Compound  Space group  Functional  Result
monoclinic Li2TiVO4  P2/m, #10  r2SCAN+U  calculated density 4.04 g/cc; energy relative to competing phases 42 meV per atom; electronic DOS g(EF) 0.13 per eV per atom
Ca2Rh5B4  Fmmm  r²SCAN  calculated density 7.08 g/cc; energy relative to competing phases 4 meV per atom; cohesive energy 5.80 eV/atom; electronic DOS g(EF) 0.38 per eV per atom
Nd3CoNi2Ga3  P-62m  PBE  heat of formation -0.48 eV/atom
PbHgF3  I4/mmm  HSE06  computed Eg (direct) 3.95 eV; calculated density 8.68 g/cc; energy relative to competing phases 64 meV per atom
orthorhombic Na2CoS2  Ibam, #72  r2SCAN+rVV10  calculated density 2.83 g/cc; energy relative to competing phases 3 meV per atom; cohesive energy 3.65 eV/atom
tetragonal Pb3BiO4F  P4mm, #99  HSE06  computed band gap 2.93 eV
YZr5Pb2Se  Amm2  r²SCAN  heat of formation -0.60 eV/atom
rhombohedral MnCo3NiGa3  R-3m, #166  PBE  largest atomic magnetic moment 3.03 μ_B; saturation magnetic polarisation Js 0.65 T; unsigned degree of spin polarisation at EF 31 %; FM stabilisation energy against the most favourable competing order 29 meV per magnetic atom